First-principles data

According to DFT (r2SCAN), Au2Al [Pnma] has a permittivity at 633 nm (ε1) of -10 and a permittivity at 633 nm (ε2) of 26. According to DFT (r2SCAN), ZrCoRhSn [F-43m] has a permittivity at 633 nm (ε1) of 24 and a permittivity at 633 nm (ε2) of 19. According to DFT (r2SCAN), MoPt2Ag [P4/mmm] has a permittivity at 633 nm (ε1) of -2.7 and a permittivity at 633 nm (ε2) of 24. According to DFT (r2SCAN), MnFeIrSi [F-43m] has a permittivity at 633 nm (ε1) of 8.3 and a permittivity at 633 nm (ε2) of 16. According to DFT (r2SCAN), BaNiRhGe2 [I-4m2] has a permittivity at 633 nm (ε1) of -3.3 and a permittivity at 633 nm (ε2) of 12. At the DFT (r2SCAN) level, Sr2Sc2Si2O [I4/mmm] shows a permittivity at 633 nm (ε1) of 5.3 and a permittivity at 633 nm (ε2) of 10. At the DFT (r2SCAN) level, Pt7InP2 [I4/mmm] shows a permittivity at 633 nm (ε1) of -0.87 and a permittivity at 633 nm (ε2) of 21. According to DFT (r2SCAN), Sc3Si2 [P4/mbm] has a permittivity at 633 nm (ε1) of 8.0 and a permittivity at 633 nm (ε2) of 17. At the DFT (r2SCAN) level, MgZr4Ag [P4/mmm] shows a permittivity at 633 nm (ε1) of -4.9 and a permittivity at 633 nm (ε2) of 22. According to DFT (r2SCAN), Sr2MgCu [Amm2] has a permittivity at 633 nm (ε1) of -9.2 and a permittivity at 633 nm (ε2) of 6.1. At the DFT (r2SCAN) level, PdPt9Ga2 [P4/mmm] shows a permittivity at 633 nm (ε1) of -9.2 and a permittivity at 633 nm (ε2) of 28. At the DFT (r2SCAN) level, FeRh3Ga2 [P4/mmm] shows a permittivity at 633 nm (ε1) of 9.6 and a permittivity at 633 nm (ε2) of 19. At the DFT (r2SCAN) level, TiCoB [Pnma] shows a permittivity at 633 nm (ε1) of 6.8 and a permittivity at 633 nm (ε2) of 28. According to DFT (r2SCAN), Na3Ba7Pd2 [Cmmm] has a permittivity at 633 nm (ε1) of -5.7 and a permittivity at 633 nm (ε2) of 5.2. At the DFT (r2SCAN) level, Zr2GaN [R3m] shows a permittivity at 633 nm (ε1) of 4.1 and a permittivity at 633 nm (ε2) of 20. According to DFT (r2SCAN), Mn3FeCo4 [P4/mmm] has a permittivity at 633 nm (ε1) of 7.0 and a permittivity at 633 nm (ε2) of 22. According to DFT (r2SCAN), Ba3Ga5 [Cmcm] has a permittivity at 633 nm (ε1) of 4.1 and a permittivity at 633 nm (ε2) of 17. At the DFT (r2SCAN) level, Fe5Ge [Cmmm] shows a permittivity at 633 nm (ε1) of -3.8 and a permittivity at 633 nm (ε2) of 18. At the DFT (r2SCAN) level, Zn2Ga2Al3 [C2/m] shows a permittivity at 633 nm (ε1) of -52 and a permittivity at 633 nm (ε2) of 31. According to DFT (r2SCAN), ScHf3Pd4 [Pm] has a permittivity at 633 nm (ε1) of -0.83 and a permittivity at 633 nm (ε2) of 17. At the DFT (r2SCAN) level, HfTiRuIr [F-43m] shows a permittivity at 633 nm (ε1) of 11 and a permittivity at 633 nm (ε2) of 19. At the DFT (r2SCAN) level, K3Mg20In14 [Pm-3m] shows a permittivity at 633 nm (ε1) of -4.6 and a permittivity at 633 nm (ε2) of 43. According to DFT (r2SCAN), Ba2Mg5Ag4 [Fmmm] has a permittivity at 633 nm (ε1) of -12 and a permittivity at 633 nm (ε2) of 12. At the DFT (r2SCAN) level, V3WMn2 [P4/mmm] shows a permittivity at 633 nm (ε1) of 1.6 and a permittivity at 633 nm (ε2) of 29.